First-principles data

Q: What does DD-PBE0 on HSE06 geometries give for a silicon–nitrogen defect pair (SiGa–NAs) in zinc blende gallium arsenide (charge 0, spin 1/2, about Cs symmetry, nucleus: Ga with 4 As at 2.45 to 2.48 Å, 7.59 Å from the atom with the most spin, mean of 2 alike) (remark: this charge is never the stable one; probably depends on the cell's size; rough, as it's sensitive to the k-mesh; the isotropic part lacks core polarization)?
A: The A$_{iso}$(⁶⁹Ga) is 148 MHz and the ⁶⁹Ga anisotropic hyperfine parameter b (A∥ = a + 2b) is 2.55 MHz.

Task: estimate the HSE06 result for Mn on Ga's site next to a vacancy of Ga in wurtzite GaN (P63mc) (charge 0, spin 5/2, about Cs symmetry, nucleus: Ga with 4 N at 1.93 to 1.95 Å, 4.51 Å from the atom with the most spin, mean of 2 alike) (remark: may be spin-contaminated; the isotropic part lacks core polarization).
Answer: A$_{iso}$(⁶⁹Ga) -20.1 MHz and ⁶⁹Ga anisotropic hyperfine parameter b (A∥ = a + 2b) -0.13 MHz

Task: estimate the HSE06 result for Be on Ga's site next to Ca on Ga's site in β-Ga2O3 (C2/m) (charge -1, spin 1/2, on the Ga site with 4 O at a mean 1.84 Å and the Ga site with 6 O at a mean 2.00 Å, about C1 symmetry, nucleus: Ga with 4 O at 1.84 to 1.87 Å, 2.92 Å from the atom with the most spin) (remark: the isotropic part lacks core polarization).
Answer: A$_{iso}$(⁶⁹Ga) -13.8 MHz and ⁶⁹Ga anisotropic hyperfine parameter b (A∥ = a + 2b) 0.62 MHz